BiCs4SbO5 (Cm) by DFT-HSE06 (remark: doubtful) → hole mass (harmonic mean over directions) 2.695 m_e
RhIrP4 (Pc) by DFT-r2SCAN → hole mass (harmonic mean over directions) 0.344 m_e, median energy of the optical transitions 3.973 eV, energy of mixing from RhP2 and IrP2 in the P21/c structure -1.029 meV/atom